With DD-PBE0 on HSE06 geometries, we obtain for interstitial Pt in wurtzite GaN (P63mc) (charge +3, spin 1/2, about C1 symmetry, nucleus: Ga with 4 N at 1.93 to 1.98 Å, 4.32 Å from the atom with the most spin) (remark: this charge is never the stable one) a ⁶⁹Ga nuclear quadrupole coupling eQV_zz/h of 22.2 MHz and an integrated spin magnetization in the atom's Voronoi volume of 0.027 electrons.
With optB88-vdW//rev-vdW-DF2, we obtain for the reaction HF* + O* → OH* + F* on Al/Cu-terminated θ-CuAl2(101) (remark: the same calculation in rev-vdW-DF2 missed its lab check) a ΔE‡ from the separately adsorbed reactants of 0.04 eV.
Calculations on a zirconium-on-hafnium substitution adjacent to an interstitial copper atom in monoclinic hafnium(IV) oxide (charge 0, spin 1/2, about C1 symmetry, nucleus: Cu with 3 O at 1.95 to 2.19 Å, 1 Zr at 2.55 Å and 3 Hf at 2.63 to 2.74 Å, part of the defect, 2.55 Å from the atom with the most spin) with DD-PBE0 on HSE06 geometries (remark: transition-metal guests' couplings missed their lab check; this charge is never the stable one) yield an isotropic ⁶³Cu HFCC of 1838 MHz and an anisotropic part (A∥ − A_iso)/2 of the ⁶³Cu hyperfine interaction of 41.4 MHz.
Calculations on the reaction In-O + H2S → In-SH + H-O of one molecule with one In-O bond in In2O3 in the amorphous state (reaction at one typical 2.1 Å bond, where the attacked In has 5 O ligands and the departing O binds 4 In at 99°, 106° and 126° to that bond) with PBE0-D3(BJ) on r2SCAN+rVV10 geometries (remark: a learned potential made the glass) yield a computed band gap Eg at Γ of the pristine host (no molecule present) of 2.79 eV, a computed Γ-point electronic gap of the cell in the initial state (molecule in place, not yet reacted) of 2.73 eV, a computed Γ-point band gap of the cell at the transition state of 2.72 eV and a computed band gap Eg of the simulation cell (Γ point, product) of 2.74 eV.